r2SCAN gives the (10-10) surface of Al2(SeO3)3 (P63/m) (ending in O over Se and 2 O) an E − E_VBM of occupied surface states of 1.33 eV, an energy of the lowest unoccupied surface state below the CBM of 0.15 eV and a half the trace of the surface stress tensor (tensile positive) of -0.5 N/m.
r2SCAN gives the (101) face of Al4CON2 (I-42m, No. 121) (terminated by half a layer of O over Al) an E − E_VBM of occupied surface states of 0.31 eV, an energy of the lowest unoccupied surface state below the CBM of 0.91 eV and a half the trace of the surface stress tensor (tensile positive) of -2.3 N/m.
r2SCAN gives the (111) face of LaYO3 (Ibca, No. 73) (terminated by 2 O over O) an E − E_VBM of occupied surface states of 0.43 eV, an energy of the lowest unoccupied surface state below the CBM of 0.48 eV and a half the trace of the surface stress tensor (tensile positive) of 0.7 N/m.
r2SCAN gives the (010) face of Sc2Mo3O12 (Pbcn, No. 60) (terminated by 4 O over Mo and 2 Mo) an E − E_VBM of occupied surface states of 1.81 eV and a half the trace of the surface stress tensor (tensile positive) of 0.1 N/m.
r2SCAN+U gives the (10-1) face of SrMgCo2F8 (P2/m, No. 10) (terminated by F over F and 2 F) an E − E_VBM of occupied surface states of 0.26 eV and a half the trace of the surface stress tensor (tensile positive) of 1.0 N/m.
r2SCAN predicts that the (131) surface of Na2PdO3 (C2/m) (ending in O over Na2PdO) has an E − E_VBM of occupied surface states of 0.36 eV, an energy of the lowest unoccupied surface state below the CBM of 0.57 eV and a half the trace of the surface stress tensor (tensile positive) of 0.8 N/m.
r2SCAN+rVV10 gives the (100) surface of C10H8CoN8O2 (P-1) (ending in half a plane of O2H2 over half a plane of H, CNH2 (out of C2N2H2), half a plane of C, H, CN (out of C2N2H2), half a plane of H, H, half a plane of O2H2 and N) an E − E_VBM of occupied surface states of 0.18 eV and a half the trace of the surface stress tensor (tensile positive) of -0.1 N/m.
r2SCAN+rVV10 predicts that the (001) face of C13H14Cl2N2Zn (P21/m, No. 11) (terminated by Cl over 2 H) has an E − E_VBM of occupied surface states of 0.35 eV and a half the trace of the surface stress tensor (tensile positive) of 0.0 N/m.
r2SCAN+U gives the (0001) surface of CoRuF6 (R-3) (ending in half a plane of Co over 3 F) an E − E_VBM of occupied surface states of 0.35 eV and a half the trace of the surface stress tensor (tensile positive) of -1.0 N/m.
r2SCAN+U gives the (01-12) face of Rb2Nb6VCl18 (R-3, No. 148) (terminated by Rb over Cl) an E − E_VBM of occupied surface states of 0.17 eV and a half the trace of the surface stress tensor (tensile positive) of 0.2 N/m.
r2SCAN gives the (110) face of zircon ErVO4 (terminated by 2 O over ErV) (remark: 4f levels left out) an E − E_VBM of occupied surface states of 0.35 eV and a half the trace of the surface stress tensor (tensile positive) of 1.8 N/m.
r2SCAN+rVV10 gives the (001) face of NH4Sn(SO4)F (P21/c, No. 14) (terminated by HO (out of HO2) over O, NS (out of NHS), H (out of NHS), O, 2 H, F, O (out of HO2), Sn, Sn, HO2, F, O, 2 H, O, NHS, NHS, O, 2 H, O, F, HO2 and Sn) an E − E_VBM of occupied surface states of 0.83 eV, an energy of the lowest unoccupied surface state below the CBM of 1.03 eV and a half the trace of the surface stress tensor (tensile positive) of -0.1 N/m.
r2SCAN predicts that the (001) surface of Sr4CaO5 (I4/m) (ending in Sr4CaO5 over Sr4CaO5) has an E − E_VBM of occupied surface states of 0.21 eV, an energy of the lowest unoccupied surface state below the CBM of 0.60 eV and a half the trace of the surface stress tensor (tensile positive) of 1.7 N/m.
r2SCAN predicts that the (010) face of RuPSe (P21/c, No. 14) (terminated by PSe over Ru) has an E − E_VBM of occupied surface states of 0.17 eV and a half the trace of the surface stress tensor (tensile positive) of 0.1 N/m.
r2SCAN gives the (100) surface of NaSbF6 (Fm-3m) (ending in F over NaSbF4) an E − E_VBM of occupied surface states of 0.13 eV and a half the trace of the surface stress tensor (tensile positive) of 0.2 N/m.
r2SCAN gives the (100) face of LiGaO2 (Pna21, No. 33) (terminated by LiGaO2 over LiGaO2) an E − E_VBM of occupied surface states of 1.24 eV, an energy of the lowest unoccupied surface state below the CBM of 0.18 eV and a half the trace of the surface stress tensor (tensile positive) of -1.1 N/m.
r2SCAN gives the (100) face of Mg2CdS3 (Fdd2, No. 43) (terminated by Mg2CdS3 over Mg2CdS3) an E − E_VBM of occupied surface states of 0.13 eV and a half the trace of the surface stress tensor (tensile positive) of 0.0 N/m.
r2SCAN gives the (01-18) face of CaAg2(CO3)2 (R-3, No. 148) (terminated by O over AgO) an E − E_VBM of occupied surface states of 0.35 eV and a half the trace of the surface stress tensor (tensile positive) of 0.4 N/m.
r2SCAN+U gives the (10-10) face of LaCrTeO6 (P-31c, No. 163) (terminated by Cr (out of CrTe) over half a layer of O, half a layer of O, Te (out of CrTe) and La2O4) an E − E_VBM of occupied surface states of 0.11 eV, an energy of the lowest unoccupied surface state below the CBM of 0.96 eV and a half the trace of the surface stress tensor (tensile positive) of 0.0 N/m.
r2SCAN+rVV10 predicts that the (210) face of rocksalt SrTe (terminated by half a layer of SrTe over SrTe) has an E − E_VBM of occupied surface states of 0.12 eV and a half the trace of the surface stress tensor (tensile positive) of 0.5 N/m.
r2SCAN predicts that the (001) surface of K2NaTlO3 (P21/c) (ending in 2 O over NaTl) has an E − E_VBM of occupied surface states of 0.27 eV and a half the trace of the surface stress tensor (tensile positive) of 0.1 N/m.
r2SCAN predicts that the (010) face of ZrF4 (P21/c, No. 14) (terminated by 2 F over ZrF) has an E − E_VBM of occupied surface states of 0.31 eV and a half the trace of the surface stress tensor (tensile positive) of 0.1 N/m.
r2SCAN gives the (10-11) surface of GdOF (R-3m) (ending in F over Gd) an E − E_VBM of occupied surface states of 0.20 eV and a half the trace of the surface stress tensor (tensile positive) of 1.2 N/m.
r2SCAN predicts that the (011) face of Lu2Si2O7 (P21/c, No. 14) (terminated by O over Lu, O and O) has an E − E_VBM of occupied surface states of 0.56 eV, an energy of the lowest unoccupied surface state below the CBM of 0.32 eV and a half the trace of the surface stress tensor (tensile positive) of 1.1 N/m.